DFT results

Task: estimate the PBE result for a neutral vacant Hg site (Va_Hg) in ZnHgSeTe (space group R3m) (28-atom supercell, referenced to the pure elements) (remark: doubtful).
Answer: formation energy 0.77 eV

Q: What does r2SCAN give for the (010) face of TaNb3O8 (space group Cmmm) (10.4 Å thick layer)?
A: The mean distance to the nearest neighbour is 1.960 Å, the distance between the film's outermost nuclei is 9.509 Å and the shortest distance between two atoms is 1.846 Å.

Task: estimate the PBEsol result for a Nb-on-Sn substitution (Nb_Sn) in SnGeSiN4 (space group Cc) (1-in-4 replacement).
Answer: substitution energy -1.57 eV

Q: What does r2SCAN give for the (100) surface of theta-Al2O3 (space group C2/m) (5.8 Å film) (remark: doubtful: it includes the strain energy of another functional's geometry)?
A: The surface energy is 0.81 J/m2.
Experimentally, Al2O3 (phase not stated) has a mean surface energy of 0.905 J/m² (face).

Q: What does PBE+D3(BJ) give for the (11-20) surface of ZnPbNP (space group P3m1) (3.8 Å film) (remark: doubtful: it includes the strain energy of another functional's geometry)?
A: The surface energy is 0.76 J/m2.

Q: What does WC give for D03 FeCo3?
A: The density of states within about 0.4 eV of the Fermi level is 1.262 states/eV per atom, the spin polarisation near the Fermi level is -73.28 % and the largest spin moment on one atom is 2.663 μB.

Task: estimate the LDA result for CdPd5Au3In3Sn3 (space group P31m) (far pair).
Answer: density of states within about 0.4 eV of the Fermi level 0.350 states/eV per atom

Task: estimate the r²SCAN+D3(BJ) result for a sheet of alpha-SnO (space group P4/nmm) (2 layers).
Answer: ionization energy 4.70 eV
When SnO (P4/nmm) is measured, the ionisation energy is 4.65 eV (film, p-type, measured in air, photoelectron spectroscopy in air).

Q: What does HSE06@PBE give for the (010) face of GaAlN2 (space group Cm) (6.3 Å thick layer)?
A: The ionization energy is 6.77 eV.

Task: estimate the PBEsol result for a neutral Mg vacancy (next to 3 S and 1 Se) in Mg2HgS2Se (space group P3m1) (24-atom cell) (remark: doubtful).
Answer: net spin moment of the cell 0.222 μB and largest spin moment on one atom 0.093 μB

Task: estimate the PBEsol result for BaSrC4N4S4 (space group C2).
Answer: mean electronic relative permittivity 3.513 and long-wavelength refractive index (mean over directions) 1.874

Task: estimate the LDA (VWN) result for HfPtS2Se2 (space group Pm).
Answer: mean electron effective mass 0.52 m_e

Task: estimate the r2SCAN result for a neutral vacant Mg site (Va_Mg) in cubic antiperovskite MgCNi3 (35-atom supercell, referenced to the pure elements) (remark: doubtful: it includes the strain energy of another functional's geometry).
Answer: formation energy 2.43 eV

Task: estimate the r2SCAN result for the (101) surface of Ta2Si (space group I4/mcm) (9.7 Å film).
Answer: density of states within about 0.2 eV of the Fermi level 0.752 states/eV per atom

Task: estimate the PBE result for a two-dimensional structure of SnGeTeSe (remark: doubtful).
Answer: electron affinity 3.33 eV

Q: What does LDA give for the (100) face of VNbSe4 (space group Cmmm) (8.7 Å thick layer)?
A: The work function is 5.23 eV.